DFT results

DFT-r2SCAN run on hexagonal YHfNi2As2 (P63/mmc) finished: modulus of rigidity = 74.9 GPa, Young's modulus E = 190 GPa, Poisson's ratio = 0.27, theoretical density = 8.78 g/cm³, bulk modulus = 134 GPa, universal anisotropy index A^U = 0.16
DFT-r2SCAN run on V6FeRu (Pm-3) finished: net spin moment = 0.0 Bohr magnetons per atom